First-principles data

the aqueous equilibrium [Cu(H2O)4]⁺ + CH3S⁻ ⇌ [Cu(CH3S)(H2O)2] + 2 H2O, ligand, in any protonation state: methanethiolate by ωB97M-V/SMD//B3LYP-D4 with 12 explicit outer waters plus a DLPNO-CCSD(T) correction found without them (remark: the same calculation in ωB97M-V/SMD missed its lab check; the method's mean absolute error on like measurements is 2.3 log units; a structure keeps a stray imaginary mode) -> log K for binding at 25 °C 14.2
reaction [Pt(H₂O)₄]²⁺(aq) + Cl⁻(aq) ⇌ [PtCl(H₂O)₃]⁺(aq) + H₂O by r2SCAN-D4/SMD//B3LYP-D4 with no outer waters (remark: the same calculation in ωB97M-V/SMD missed its lab check; the method's mean absolute error on like measurements is 8.8 log units) -> log K for binding at 25 °C 18.5
the aqueous equilibrium [Cr(H2O)6]³⁺ + C2H3O2⁻ ⇌ [Cr(C2H3O2)(H2O)5]²⁺ + H2O, ligand, in any protonation state: acetate by PBE0-D3(BJ)/SMD//B3LYP-D4 with no outer waters (remark: the same calculation in ωB97M-V/SMD missed its lab check; the method's mean absolute error on like measurements is 8.8 log units) -> log K for binding at 25 °C 16.3
aqueous-phase complex formation equilibrium [Ga(H₂O)₆]³⁺ + HO₂⁻ ⇄ [Ga(HO₂)(H₂O)₅]²⁺ + H₂O, ligand, in any protonation state: peroxide by r2SCAN-D4/SMD//B3LYP-D4 with 12 explicit outer waters (remark: the same calculation in ωB97M-V/SMD missed its lab check; the method's mean absolute error on like measurements is 1.9 log units) -> log K for binding at 25 °C 7.8
the aqueous equilibrium [Ag(H2O)5]⁺ + C2H3O2⁻ ⇌ [Ag(C2H3O2)(H2O)2] + 3 H2O, ligand, in any protonation state: acetate by LC-ωPBE-D3(BJ)/SMD//B3LYP-D4 with no outer waters (remark: the same calculation in ωB97M-V/SMD missed its lab check; the method's mean absolute error on like measurements is 8.8 log units; a structure keeps a stray imaginary mode) -> log K for binding at 25 °C 6.4
the aqueous equilibrium [CdF(H2O)5]⁺ + F⁻ ⇌ [CdF2(H2O)4] + H2O by ωB97M-V/C-PCM//B3LYP-D4 with no outer waters (remark: the same calculation in ωB97M-V/SMD missed its lab check) -> log K for binding at 25 °C 10.6
the aqueous equilibrium [Ru(NH3)3(H2O)3]²⁺ + NH3 ⇌ [Ru(NH3)4(H2O)2]²⁺ + H2O by LC-ωPBE-D3(BJ)/SMD//B3LYP-D4 with no outer waters (remark: the same calculation in ωB97M-V/SMD missed its lab check; the method's mean absolute error on like measurements is 8.8 log units) -> log K for binding at 25 °C 8.3
[Cr(NH₃)₅(H₂O)]^3+ + NH₃ <=> [Cr(NH₃)₆]^3+ + H₂O (aqueous) by ωB97M-V/SMD//B3LYP-D4 with no outer waters (remark: this method missed its lab check; the method's mean absolute error on like measurements is 8.1 log units) -> log K for binding at 25 °C 4.7, standard Gibbs free energy change for the reaction at 25 °C -26.8 kJ mol⁻¹
formation of [Fe(NO₃)(H₂O)₅]⁺ from [Fe(H₂O)₆]²⁺ and NO₃⁻ with release of H₂O in aqueous solution, ligand, in any protonation state: nitrate by PBE0-D3(BJ)/SMD//B3LYP-D4 with no outer waters (remark: the same calculation in ωB97M-V/SMD missed its lab check; the method's mean absolute error on like measurements is 8.8 log units) -> log K for binding at 25 °C 1.6
the aqueous equilibrium [Bi(H2O)8]³⁺ + C2H3N3 ⇌ [Bi(C2H3N3)(H2O)7]³⁺ + H2O, ligand, in any protonation state: 1,2,4-triazole by LC-ωPBE-D3(BJ)/SMD//B3LYP-D4 with no outer waters (remark: the same calculation in ωB97M-V/SMD missed its lab check; the method's mean absolute error on like measurements is 8.8 log units) -> log K for binding at 25 °C 0.6
complex formation in water (C₂H₆O₇P₂²⁻ + [Al(H₂O)₆]³⁺ ⇌ [Al(C₂H₆O₇P₂)(H₂O)₅]⁺ + H₂O), ligand, in any protonation state: 1-hydroxyethane-1,1-diphosphonate by PBE0-D3(BJ)/SMD//B3LYP-D4 with no outer waters (remark: the same calculation in ωB97M-V/SMD missed its lab check; the method's mean absolute error on like measurements is 8.8 log units) -> log K for binding at 25 °C 23.0
aqueous-phase complex formation equilibrium [Ga(H₂O)₆]³⁺ + CHN₄⁻ ⇄ [Ga(CHN₄)(H₂O)₅]²⁺ + H₂O, ligand, in any protonation state: tetrazolate by r2SCAN-D4/SMD//B3LYP-D4 with no outer waters (remark: the same calculation in ωB97M-V/SMD missed its lab check; the method's mean absolute error on like measurements is 8.8 log units) -> log K for binding at 25 °C 9.6
formation of [Ce(C₂H₃O₂)₂(H₂O)₆]⁺ from [Ce(C₂H₃O₂)(H₂O)₇]²⁺ and C₂H₃O₂⁻ with release of H₂O in aqueous solution, ligand, in any protonation state: acetate by r2SCAN-D4/SMD//B3LYP-D4 with 12 explicit outer waters (remark: the same calculation in ωB97M-V/SMD missed its lab check; the method's mean absolute error on like measurements is 1.9 log units; Ce's f orbital was held fixed, which can move it by several kJ/mol) -> log K for binding at 25 °C 2.8
aqueous complexation of [Fe(H₂O)₆]²⁺ by C₆H₅O₇³⁻ yielding [Fe(C₆H₅O₇)(H₂O)₃]⁻ plus 3 H₂O, ligand, in any protonation state: citrate by ωB97M-V/SMD//B3LYP-D4 with no outer waters (remark: this method missed its lab check; the method's mean absolute error on like measurements is 8.1 log units) -> log K for binding at 25 °C 19.3, standard Gibbs free energy change for the reaction at 25 °C -110.4 kJ mol⁻¹
[Cu(H₂O)₆]²⁺ + HO₂⁻ = [Cu(HO₂)(H₂O)₄]⁺ + 2 H₂O (aqueous), ligand, in any protonation state: peroxide by r2SCAN-D4/SMD//B3LYP-D4 with 12 explicit outer waters (remark: the same calculation in ωB97M-V/SMD missed its lab check; the method's mean absolute error on like measurements is 1.9 log units) -> log K for binding at 25 °C 9.4
aqueous equilibrium [In(C2O4)2(H2O)2]⁻ + C2O4²⁻ ⇌ [In(C2O4)3]³⁻ + 2 H2O, ligand, in any protonation state: oxalate by ωB97M-V/C-PCM//B3LYP-D4 with no outer waters (remark: the same calculation in ωB97M-V/SMD missed its lab check) -> log K for binding at 25 °C 20.5
aqueous complexation reaction [Bi(H₂O)₈]³⁺ + HO₂⁻ = [Bi(H₂O₂)(OH)(H₂O)₄]²⁺ + 3 H₂O, ligand, in any protonation state: peroxide by r2SCAN-D4/SMD//B3LYP-D4 with no outer waters (remark: the same calculation in ωB97M-V/SMD missed its lab check; the method's mean absolute error on like measurements is 8.8 log units) -> log K for binding at 25 °C 18.0
stepwise complex formation equilibrium [TiCl₄(H₂O)₂] + Cl⁻ ⇌ [TiCl₅(H₂O)]⁻ + H₂O in aqueous medium by ωB97M-V/C-PCM//B3LYP-D4 with no outer waters (remark: the same calculation in ωB97M-V/SMD missed its lab check) -> log K for binding at 25 °C 3.7
ligand exchange [Cd(H₂O)₇]²⁺ + C₂O₄²⁻ ⇄ [Cd(C₂O₄)(H₂O)₄]⁰ + 3 H₂O in aqueous medium, ligand, in any protonation state: oxalate by r2SCAN-D4/SMD//B3LYP-D4 with no outer waters (remark: the same calculation in ωB97M-V/SMD missed its lab check; the method's mean absolute error on like measurements is 8.8 log units) -> log K for binding at 25 °C 11.6
formation of [Fe(C₄H₄O₅)(H₂O)₄]⁺ from [Fe(H₂O)₆]³⁺ and C₄H₄O₅²⁻ in aqueous solution with release of 2 H₂O, ligand, in any protonation state: L-malate by PBE0-D3(BJ)/SMD//B3LYP-D4 with no outer waters (remark: the same calculation in ωB97M-V/SMD missed its lab check; the method's mean absolute error on like measurements is 8.8 log units) -> log K for binding at 25 °C 29.1
reaction [Co(H₂O)₆]²⁺(aq) + F⁻(aq) ⇌ [CoF(H₂O)₅]⁺(aq) + H₂O by PBE0-D3(BJ)/SMD//B3LYP-D4 with 12 explicit outer waters (remark: the same calculation in ωB97M-V/SMD missed its lab check; the method's mean absolute error on like measurements is 2.2 log units) -> log K for binding at 25 °C 3.1
aqueous complexation reaction [Cr(H₂O)₆]³⁺ + C₅H₇O₂⁻ = [Cr(C₅H₇O₂)(H₂O)₄]²⁺ + 2 H₂O, ligand, in any protonation state: acetylacetonate by ωB97M-V/SMD//B3LYP-D4 with no outer waters (remark: this method missed its lab check; the method's mean absolute error on like measurements is 8.1 log units) -> log K for binding at 25 °C 27.1, standard Gibbs free energy change for the reaction at 25 °C -154.9 kJ mol⁻¹
formation of [Ca(H₂PO₄)(H₂O)₇]⁺ from [Ca(H₂O)₈]²⁺ and H₂PO₄⁻ with release of H₂O in aqueous solution, ligand, in any protonation state: phosphate by PBE0-D3(BJ)/SMD//B3LYP-D4 with 12 explicit outer waters (remark: the same calculation in ωB97M-V/SMD missed its lab check; the method's mean absolute error on like measurements is 2.2 log units) -> log K for binding at 25 °C 0.9
aqueous-phase complex formation equilibrium [In(H₂O)₆]³⁺ + C₄H₄NO₂⁻ ⇄ [In(C₄H₄NO₂)(H₂O)₅]²⁺ + H₂O, ligand, in any protonation state: succinimidate by DLPNO-CCSD(T)/CBS//B3LYP-D4 plus ωB97M-V/SMD solvation with no outer waters (remark: the same calculation in ωB97M-V/SMD missed its lab check; the method's mean absolute error on like measurements is 9.5 log units) -> log K for binding at 25 °C 15.8
formation of [La(C₆H₄O₂)(H₂O)₇]⁺ from [La(H₂O)₉]³⁺ and C₆H₄O₂²⁻ in aqueous solution with release of 2 H₂O, ligand, in any protonation state: catecholate by PBE0-D3(BJ)/SMD//B3LYP-D4 with no outer waters (remark: the same calculation in ωB97M-V/SMD missed its lab check; the method's mean absolute error on like measurements is 8.8 log units) -> log K for binding at 25 °C 20.8
aqueous equilibrium [GaCl4]⁻ + Cl⁻ ⇌ [GaCl5]²⁻ by ωB97M-V/C-PCM//B3LYP-D4 with no outer waters (remark: the same calculation in ωB97M-V/SMD missed its lab check) -> log K for binding at 25 °C -6.8
the aqueous equilibrium [In(H2O)6]³⁺ + C7H5N2⁻ ⇌ [In(C7H6N2)(OH)(H2O)4]²⁺ + H2O, ligand, in any protonation state: benzimidazole by r2SCAN-D4/SMD//B3LYP-D4 with no outer waters (remark: the same calculation in ωB97M-V/SMD missed its lab check; the method's mean absolute error on like measurements is 8.8 log units) -> log K for binding at 25 °C 20.6
ligand exchange [Mn(H₂O)₆]²⁺ + C₂O₄²⁻ ⇄ [Mn(C₂O₄)(H₂O)₄]⁰ + 2 H₂O in aqueous medium, ligand, in any protonation state: oxalate by PBE0-D3(BJ)/SMD//B3LYP-D4 with 12 explicit outer waters (remark: the same calculation in ωB97M-V/SMD missed its lab check; the method's mean absolute error on like measurements is 2.2 log units) -> log K for binding at 25 °C 7.4
aqueous equilibrium [AgI(H2O)] + I⁻ ⇌ [AgI2(H2O)]⁻ by r2SCAN-D4/SMD//B3LYP-D4 with 12 explicit outer waters (remark: the same calculation in ωB97M-V/SMD missed its lab check; the method's mean absolute error on like measurements is 1.9 log units) -> log K for binding at 25 °C 5.3
stepwise complex formation equilibrium [PtCl₄(H₂O)₂] + Cl⁻ ⇌ [PtCl₅(H₂O)]⁻ + H₂O in aqueous medium by r2SCAN-D4/SMD//B3LYP-D4 with 12 explicit outer waters (remark: the same calculation in ωB97M-V/SMD missed its lab check; the method's mean absolute error on like measurements is 1.9 log units) -> log K for binding at 25 °C 0.9
complex formation in water (HPO₄²⁻ + [In(H₂O)₆]³⁺ ⇌ [In(HPO₄)(H₂O)₅]⁺ + H₂O), ligand, in any protonation state: phosphate by ωB97M-V/SMD//B3LYP-D4 with 12 explicit outer waters (remark: this method missed its lab check; the method's mean absolute error on like measurements is 1.8 log units) -> log K for binding at 25 °C 6.9, standard Gibbs free energy change for the reaction at 25 °C -39.3 kJ mol⁻¹
aqueous equilibrium [Bi(H2O)8]³⁺ + C2H4O7P2⁴⁻ ⇌ [Bi(C2H5O7P2)(OH)(H2O)4]⁻ + 3 H2O, ligand, in any protonation state: 1-hydroxyethane-1,1-diphosphonate by ωB97M-V/C-PCM//B3LYP-D4 with no outer waters (remark: the same calculation in ωB97M-V/SMD missed its lab check) -> log K for binding at 25 °C 72.9